Computed values

LAK + Boltzmann transport with a constant relaxation time gives CrB-type YGe [Cmcm] (r2SCAN structure, axes c < a < b) (remark: the same calculation in r2SCAN missed its lab check on Hall coefficients for a constant mean free path; a component's sign depends on the scattering that is assumed; so anisotropic that a polycrystal's value can lie far from the mean) an ordinary Hall coefficient for B ∥ a and ω_cτ ≪ 1 at 295 K (R_H < 0 for electrons) of 0.101 ×10⁻¹⁰ m³/C, an ordinary Hall effect (OHE) coefficient in a weak b-axis magnetic field at 295 K (negative for electrons) of 6.36 ×10⁻¹⁰ m³/C, an ordinary part of the weak-field Hall coefficient at 295 K for H//c (R_H < 0 if electron-like) of 8.96 ×10⁻¹⁰ m³/C and an ordinary Hall effect (OHE) coefficient averaged over orientations at 295 K (weak field, negative for electrons) of 5.14 ×10⁻¹⁰ m³/C.
HSE06 + Boltzmann transport with a constant mean free path predicts that Y3Ge4 [Cmcm] (r2SCAN structure, axes a < b < c) (remark: the same calculation in r2SCAN missed its lab check) has an ordinary Hall coefficient for B ∥ a and ω_cτ ≪ 1 at 295 K (R_H < 0 for electrons) of 2.03 ×10⁻¹⁰ m³/C, an ordinary Hall effect (OHE) coefficient in a weak b-axis magnetic field at 295 K (negative for electrons) of 11.6 ×10⁻¹⁰ m³/C, an ordinary part of the weak-field Hall coefficient at 295 K for H//c (R_H < 0 if electron-like) of 6.87 ×10⁻¹⁰ m³/C and an ordinary Hall effect (OHE) coefficient averaged over orientations at 295 K (weak field, negative for electrons) of 6.84 ×10⁻¹⁰ m³/C.
r2SCAN + Boltzmann transport with a constant mean free path gives L12 Mg3In (r2SCAN-relaxed structure) (remark: this method missed its lab check; the mean Hall coefficient's sign depends on the scattering that is assumed; the bands' parts of the mean Hall coefficient nearly cancel, so unequal scattering could change even its sign) a normal Hall coefficient at 295 K (low field, negative for n-type conduction) of 0.137 ×10⁻¹⁰ m³/C.
r2SCAN + Boltzmann transport with a constant mean free path gives YMoC2 [Pnma] (r2SCAN structure, axes b < a < c) (remark: this method missed its lab check; the mean Hall coefficient's sign depends on the scattering that is assumed; the bands' parts of the mean Hall coefficient nearly cancel, so unequal scattering could change even its sign) an ordinary Hall coefficient for B ∥ a and ω_cτ ≪ 1 at 295 K (R_H < 0 for electrons) of 1.34 ×10⁻¹⁰ m³/C, an ordinary Hall effect (OHE) coefficient in a weak b-axis magnetic field at 295 K (negative for electrons) of -6.22 ×10⁻¹⁰ m³/C, an ordinary part of the weak-field Hall coefficient at 295 K for H//c (R_H < 0 if electron-like) of 4.45 ×10⁻¹⁰ m³/C and an ordinary Hall effect (OHE) coefficient averaged over orientations at 295 K (weak field, negative for electrons) of -0.145 ×10⁻¹⁰ m³/C.
r2SCAN+SOC + Boltzmann transport with a constant mean free path predicts that La2TeI2 [R-3m] (r2SCAN-relaxed structure) (remark: the same calculation in r2SCAN missed its lab check; without dispersion, so weakly bound layers or chains may lie too far apart; the mean Hall coefficient's sign depends on the scattering that is assumed; so anisotropic that a polycrystal's value can lie far from the mean; numerically unsure, as it hardly conducts in one direction) has an ordinary Hall coefficient for B ∥ a and ω_cτ ≪ 1 at 295 K (R_H < 0 for electrons) of -7.93 ×10⁻¹⁰ m³/C, an ordinary part of the weak-field Hall coefficient at 295 K for H//c (R_H < 0 if electron-like) of -8.80 ×10⁻¹⁰ m³/C and an ordinary Hall effect (OHE) coefficient averaged over orientations at 295 K (weak field, negative for electrons) of -8.22 ×10⁻¹⁰ m³/C.
r2SCAN + Boltzmann transport with a constant relaxation time gives vanadium aluminum germanide (V2Al5Ge5) [Cmcm] (r2SCAN cell and atomic positions, with b > c > a) (remark: this method missed its lab check on Hall coefficients for a constant mean free path; the mean Hall coefficient's sign depends on the scattering that is assumed) an ordinary Hall coefficient for B ∥ a and ω_cτ ≪ 1 at 295 K (R_H < 0 for electrons) of 0.718 ×10⁻¹⁰ m³/C, an ordinary Hall effect (OHE) coefficient in a weak b-axis magnetic field at 295 K (negative for electrons) of 0.254 ×10⁻¹⁰ m³/C, an ordinary part of the weak-field Hall coefficient at 295 K for H//c (R_H < 0 if electron-like) of 6.91 ×10⁻¹⁰ m³/C and an ordinary Hall effect (OHE) coefficient averaged over orientations at 295 K (weak field, negative for electrons) of 2.63 ×10⁻¹⁰ m³/C.
r2SCAN + Boltzmann transport with a constant mean free path gives intermetallic CaPdPb [P-62m] (r2SCAN-relaxed structure) (remark: this method missed its lab check) an ordinary Hall coefficient for B ∥ a and ω_cτ ≪ 1 at 295 K (R_H < 0 for electrons) of 2.58 ×10⁻¹⁰ m³/C, an ordinary part of the weak-field Hall coefficient at 295 K for H//c (R_H < 0 if electron-like) of 8.63 ×10⁻¹⁰ m³/C and an ordinary Hall effect (OHE) coefficient averaged over orientations at 295 K (weak field, negative for electrons) of 4.60 ×10⁻¹⁰ m³/C.
PBEsol + Boltzmann transport with a constant mean free path predicts that zeta-Fe2N-type V2C (r2SCAN cell and atomic positions, with b > c > a) (remark: the same calculation in r2SCAN missed its lab check) has an ordinary Hall coefficient for B ∥ a and ω_cτ ≪ 1 at 295 K (R_H < 0 for electrons) of 7.35 ×10⁻¹⁰ m³/C, an ordinary Hall effect (OHE) coefficient in a weak b-axis magnetic field at 295 K (negative for electrons) of 2.53 ×10⁻¹⁰ m³/C, an ordinary part of the weak-field Hall coefficient at 295 K for H//c (R_H < 0 if electron-like) of 4.54 ×10⁻¹⁰ m³/C and an ordinary Hall effect (OHE) coefficient averaged over orientations at 295 K (weak field, negative for electrons) of 4.81 ×10⁻¹⁰ m³/C.
PBEsol + Boltzmann transport with a constant relaxation time gives intermetallic La7Ni16 [I-42m] (r2SCAN-relaxed structure) (remark: the same calculation in r2SCAN missed its lab check on Hall coefficients for a constant mean free path) an ordinary Hall coefficient for B ∥ a and ω_cτ ≪ 1 at 295 K (R_H < 0 for electrons) of 8.10 ×10⁻¹⁰ m³/C, an ordinary part of the weak-field Hall coefficient at 295 K for H//c (R_H < 0 if electron-like) of 4.01 ×10⁻¹⁰ m³/C and an ordinary Hall effect (OHE) coefficient averaged over orientations at 295 K (weak field, negative for electrons) of 6.74 ×10⁻¹⁰ m³/C.
RPBE + Boltzmann transport with electron-phonon scattering gives D022 TaPd3 [I4/mmm] (remark: the same calculation in r2SCAN missed its lab check on Hall coefficients for a constant mean free path) an ordinary Hall coefficient for B ∥ a and ω_cτ ≪ 1 at 295 K (R_H < 0 for electrons) of 4.29 ×10⁻¹⁰ m³/C, an ordinary part of the weak-field Hall coefficient at 295 K for H//c (R_H < 0 if electron-like) of 3.54 ×10⁻¹⁰ m³/C, an ordinary Hall effect (OHE) coefficient averaged over orientations at 295 K (weak field, negative for electrons) of 4.04 ×10⁻¹⁰ m³/C and a phonon-limited Hall mobility at 295 K from direction-averaged transport coefficients of 37 cm² V⁻¹ s⁻¹.
HSE06 + Boltzmann transport with a constant relaxation time predicts that hafnium beryllium silicide (HfBeSi) [P6_3/mmc] (r2SCAN-relaxed structure) (remark: the same calculation in r2SCAN missed its lab check on Hall coefficients for a constant mean free path; a component's sign depends on the scattering that is assumed) has an ordinary Hall coefficient for B ∥ a and ω_cτ ≪ 1 at 295 K (R_H < 0 for electrons) of -7.56 ×10⁻¹⁰ m³/C, an ordinary part of the weak-field Hall coefficient at 295 K for H//c (R_H < 0 if electron-like) of -39.2 ×10⁻¹⁰ m³/C and an ordinary Hall effect (OHE) coefficient averaged over orientations at 295 K (weak field, negative for electrons) of -18.1 ×10⁻¹⁰ m³/C.
HSE06 + Boltzmann transport with a constant mean free path predicts that scandium rhodium carbide (Sc3RhC4) [Immm] (structure optimized with r2SCAN, axes chosen so that c > b > a) (remark: the same calculation in r2SCAN missed its lab check; the lattice has imaginary phonons at 295 K in one or more functionals; a component's sign depends on the scattering that is assumed; so anisotropic that a polycrystal's value can lie far from the mean) has an ordinary Hall coefficient for B ∥ a and ω_cτ ≪ 1 at 295 K (R_H < 0 for electrons) of -4.32 ×10⁻¹⁰ m³/C, an ordinary Hall effect (OHE) coefficient in a weak b-axis magnetic field at 295 K (negative for electrons) of 6.12 ×10⁻¹⁰ m³/C, an ordinary part of the weak-field Hall coefficient at 295 K for H//c (R_H < 0 if electron-like) of 2.93 ×10⁻¹⁰ m³/C and an ordinary Hall effect (OHE) coefficient averaged over orientations at 295 K (weak field, negative for electrons) of 1.57 ×10⁻¹⁰ m³/C.
r2SCAN+SOC + Boltzmann transport with a constant mean free path predicts that L21 Ni2CuSn (r2SCAN-relaxed structure) (remark: the same calculation in r2SCAN missed its lab check; the lattice has imaginary phonons at 295 K in one or more functionals) has a normal Hall coefficient at 295 K (low field, negative for n-type conduction) of 0.087 ×10⁻¹⁰ m³/C.
r2SCAN + Boltzmann transport with a constant relaxation time predicts that inverse perovskite La3InN (r2SCAN-relaxed structure) (remark: this method missed its lab check on Hall coefficients for a constant mean free path; without dispersion, so weakly bound layers or chains may lie too far apart) has a normal Hall coefficient at 295 K (low field, negative for n-type conduction) of -3.62 ×10⁻¹⁰ m³/C.
HSE06 + Boltzmann transport with a constant relaxation time gives L12 NaPb3 (r2SCAN-relaxed structure) (remark: the same calculation in r2SCAN missed its lab check on Hall coefficients for a constant mean free path) a normal Hall coefficient at 295 K (low field, negative for n-type conduction) of -1.02 ×10⁻¹⁰ m³/C.
r2SCAN+SOC + Boltzmann transport with a constant relaxation time gives intermetallic KPb2 [P6_3/mmc] (r2SCAN-relaxed structure) (remark: the same calculation in r2SCAN missed its lab check on Hall coefficients for a constant mean free path) an ordinary Hall coefficient for B ∥ a and ω_cτ ≪ 1 at 295 K (R_H < 0 for electrons) of -0.909 ×10⁻¹⁰ m³/C, an ordinary part of the weak-field Hall coefficient at 295 K for H//c (R_H < 0 if electron-like) of -1.61 ×10⁻¹⁰ m³/C and an ordinary Hall effect (OHE) coefficient averaged over orientations at 295 K (weak field, negative for electrons) of -1.14 ×10⁻¹⁰ m³/C.
LAK + Boltzmann transport with a constant mean free path gives C15 LaRh2 [Fd-3m] (r2SCAN-relaxed structure) (remark: the same calculation in r2SCAN missed its lab check) a normal Hall coefficient at 295 K (low field, negative for n-type conduction) of 2.54 ×10⁻¹⁰ m³/C.
LAK + Boltzmann transport with a constant mean free path gives lanthanum lead phosphide (La5Pb3P) [P6_3/mcm] (r2SCAN-relaxed structure) (remark: the same calculation in r2SCAN missed its lab check; its Fermi surface is small, so slight doping could change this greatly; the mean Hall coefficient's sign depends on the scattering that is assumed) an ordinary Hall coefficient for B ∥ a and ω_cτ ≪ 1 at 295 K (R_H < 0 for electrons) of 67.1 ×10⁻¹⁰ m³/C, an ordinary part of the weak-field Hall coefficient at 295 K for H//c (R_H < 0 if electron-like) of -237 ×10⁻¹⁰ m³/C and an ordinary Hall effect (OHE) coefficient averaged over orientations at 295 K (weak field, negative for electrons) of -34.2 ×10⁻¹⁰ m³/C.
HSE06 + Boltzmann transport with a constant relaxation time gives lanthanum iridium silicide (LaIrSi) [P2_13] (r2SCAN-relaxed structure) (remark: the same calculation in r2SCAN missed its lab check on Hall coefficients for a constant mean free path) a normal Hall coefficient at 295 K (low field, negative for n-type conduction) of 6.84 ×10⁻¹⁰ m³/C.
PBEsol + Boltzmann transport with a constant mean free path predicts that YB12 [Fm-3m] (r2SCAN structure) (remark: the same calculation in r2SCAN missed its lab check) has a normal Hall coefficient at 295 K (low field, negative for n-type conduction) of -4.75 ×10⁻¹⁰ m³/C.
PBEsol + Boltzmann transport with a constant relaxation time predicts that sodium aluminum silicide (NaAlSi) [P4/nmm] (r2SCAN-relaxed structure) (remark: the same calculation in r2SCAN missed its lab check on Hall coefficients for a constant mean free path; a component's sign depends on the scattering that is assumed; so anisotropic that a polycrystal's value can lie far from the mean) has an ordinary Hall coefficient for B ∥ a and ω_cτ ≪ 1 at 295 K (R_H < 0 for electrons) of 48.0 ×10⁻¹⁰ m³/C, an ordinary part of the weak-field Hall coefficient at 295 K for H//c (R_H < 0 if electron-like) of -9.91 ×10⁻¹⁰ m³/C and an ordinary Hall effect (OHE) coefficient averaged over orientations at 295 K (weak field, negative for electrons) of 28.7 ×10⁻¹⁰ m³/C.
LAK + Boltzmann transport with a constant mean free path gives intermetallic Y2Rh3Sn5 [Cmc2_1] (r2SCAN cell and atomic positions, with b > c > a) (remark: the same calculation in r2SCAN missed its lab check; so anisotropic that a polycrystal's value can lie far from the mean) an ordinary Hall coefficient for B ∥ a and ω_cτ ≪ 1 at 295 K (R_H < 0 for electrons) of 8.48 ×10⁻¹⁰ m³/C, an ordinary Hall effect (OHE) coefficient in a weak b-axis magnetic field at 295 K (negative for electrons) of 4.24 ×10⁻¹⁰ m³/C, an ordinary part of the weak-field Hall coefficient at 295 K for H//c (R_H < 0 if electron-like) of 4.04 ×10⁻¹⁰ m³/C and an ordinary Hall effect (OHE) coefficient averaged over orientations at 295 K (weak field, negative for electrons) of 5.59 ×10⁻¹⁰ m³/C.
LAK + Boltzmann transport with a constant mean free path predicts that palladium selenide (Pd7Se2) [P2_1/c] (r2SCAN-optimized geometry with lattice parameters b < a < c) (remark: the same calculation in r2SCAN missed its lab check; the mean Hall coefficient's sign depends on the scattering that is assumed) has an ordinary Hall effect (OHE) coefficient averaged over orientations at 295 K (weak field, negative for electrons) of -0.118 ×10⁻¹⁰ m³/C.
LAK + Boltzmann transport with a constant relaxation time gives Sn4As3 [R-3m] (r2SCAN structure) (remark: the same calculation in r2SCAN missed its lab check on Hall coefficients for a constant mean free path; without dispersion, so weakly bound layers or chains may lie too far apart; the mean Hall coefficient's sign depends on the scattering that is assumed) an ordinary Hall coefficient for B ∥ a and ω_cτ ≪ 1 at 295 K (R_H < 0 for electrons) of -2.22 ×10⁻¹⁰ m³/C, an ordinary part of the weak-field Hall coefficient at 295 K for H//c (R_H < 0 if electron-like) of -3.31 ×10⁻¹⁰ m³/C and an ordinary Hall effect (OHE) coefficient averaged over orientations at 295 K (weak field, negative for electrons) of -2.58 ×10⁻¹⁰ m³/C.
PBEsol + Boltzmann transport with a constant relaxation time predicts that zirconium arsenide (ZrAs2) [Pnma] (r2SCAN-optimized geometry with lattice parameters b < a < c) (remark: the same calculation in r2SCAN missed its lab check on Hall coefficients for a constant mean free path; the mean Hall coefficient's sign depends on the scattering that is assumed; so anisotropic that a polycrystal's value can lie far from the mean) has an ordinary Hall coefficient for B ∥ a and ω_cτ ≪ 1 at 295 K (R_H < 0 for electrons) of 44.1 ×10⁻¹⁰ m³/C, an ordinary Hall effect (OHE) coefficient in a weak b-axis magnetic field at 295 K (negative for electrons) of -47.0 ×10⁻¹⁰ m³/C, an ordinary part of the weak-field Hall coefficient at 295 K for H//c (R_H < 0 if electron-like) of 9.29 ×10⁻¹⁰ m³/C and an ordinary Hall effect (OHE) coefficient averaged over orientations at 295 K (weak field, negative for electrons) of 2.12 ×10⁻¹⁰ m³/C.
r2SCAN+SOC + Boltzmann transport with a constant relaxation time gives Hg [R-3m] (r2SCAN-relaxed structure) (remark: the same calculation in r2SCAN missed its lab check on Hall coefficients for a constant mean free path; the lattice has imaginary phonons at 295 K in one or more functionals) an ordinary Hall coefficient for B ∥ a and ω_cτ ≪ 1 at 295 K (R_H < 0 for electrons) of -0.797 ×10⁻¹⁰ m³/C, an ordinary part of the weak-field Hall coefficient at 295 K for H//c (R_H < 0 if electron-like) of -0.632 ×10⁻¹⁰ m³/C and an ordinary Hall effect (OHE) coefficient averaged over orientations at 295 K (weak field, negative for electrons) of -0.742 ×10⁻¹⁰ m³/C.
HSE06 + Boltzmann transport with a constant mean free path gives LuNi4As2 [P42/mnm] (r2SCAN structure) (remark: the same calculation in r2SCAN missed its lab check; the mean Hall coefficient's sign depends on the scattering that is assumed; so anisotropic that a polycrystal's value can lie far from the mean) an ordinary Hall coefficient for B ∥ a and ω_cτ ≪ 1 at 295 K (R_H < 0 for electrons) of -0.401 ×10⁻¹⁰ m³/C, an ordinary part of the weak-field Hall coefficient at 295 K for H//c (R_H < 0 if electron-like) of -0.552 ×10⁻¹⁰ m³/C and an ordinary Hall effect (OHE) coefficient averaged over orientations at 295 K (weak field, negative for electrons) of -0.451 ×10⁻¹⁰ m³/C.
LAK + Boltzmann transport with a constant relaxation time gives intermetallic La4RuCd [F-43m] (r2SCAN-relaxed structure) (remark: the same calculation in r2SCAN missed its lab check on Hall coefficients for a constant mean free path) a normal Hall coefficient at 295 K (low field, negative for n-type conduction) of -10.3 ×10⁻¹⁰ m³/C.
HSE06 + Boltzmann transport with a constant relaxation time gives bismuth rhenium oxide (BiRe2O6) [C2/c] (r2SCAN-relaxed structure, b < c < a) (remark: the same calculation in r2SCAN missed its lab check on Hall coefficients for a constant mean free path; so anisotropic that a polycrystal's value can lie far from the mean) an ordinary Hall effect (OHE) coefficient averaged over orientations at 295 K (weak field, negative for electrons) of -5.76 ×10⁻¹⁰ m³/C.
r2SCAN+SOC + Boltzmann transport with a constant mean free path predicts that TiP-type HfP [P63/mmc] (r2SCAN structure) (remark: the same calculation in r2SCAN missed its lab check) has an ordinary Hall coefficient for B ∥ a and ω_cτ ≪ 1 at 295 K (R_H < 0 for electrons) of -17.5 ×10⁻¹⁰ m³/C, an ordinary part of the weak-field Hall coefficient at 295 K for H//c (R_H < 0 if electron-like) of -7.16 ×10⁻¹⁰ m³/C and an ordinary Hall effect (OHE) coefficient averaged over orientations at 295 K (weak field, negative for electrons) of -14.0 ×10⁻¹⁰ m³/C.
HSE06 + Boltzmann transport with a constant mean free path gives hafnium silicide (Hf5Si3) [P6_3/mcm] (r2SCAN-relaxed structure) (remark: the same calculation in r2SCAN missed its lab check; the mean Hall coefficient's sign depends on the scattering that is assumed) an ordinary Hall coefficient for B ∥ a and ω_cτ ≪ 1 at 295 K (R_H < 0 for electrons) of -1.18 ×10⁻¹⁰ m³/C, an ordinary part of the weak-field Hall coefficient at 295 K for H//c (R_H < 0 if electron-like) of 2.24 ×10⁻¹⁰ m³/C and an ordinary Hall effect (OHE) coefficient averaged over orientations at 295 K (weak field, negative for electrons) of -0.043 ×10⁻¹⁰ m³/C.
r2SCAN+SOC + Boltzmann transport with a constant relaxation time gives intermetallic LaZn4 [Cmcm] (r2SCAN-relaxed structure, c < a < b) (remark: the same calculation in r2SCAN missed its lab check on Hall coefficients for a constant mean free path) an ordinary Hall coefficient for B ∥ a and ω_cτ ≪ 1 at 295 K (R_H < 0 for electrons) of 3.03 ×10⁻¹⁰ m³/C, an ordinary Hall effect (OHE) coefficient in a weak b-axis magnetic field at 295 K (negative for electrons) of -3.10 ×10⁻¹⁰ m³/C, an ordinary part of the weak-field Hall coefficient at 295 K for H//c (R_H < 0 if electron-like) of -2.00 ×10⁻¹⁰ m³/C and an ordinary Hall effect (OHE) coefficient averaged over orientations at 295 K (weak field, negative for electrons) of -0.689 ×10⁻¹⁰ m³/C.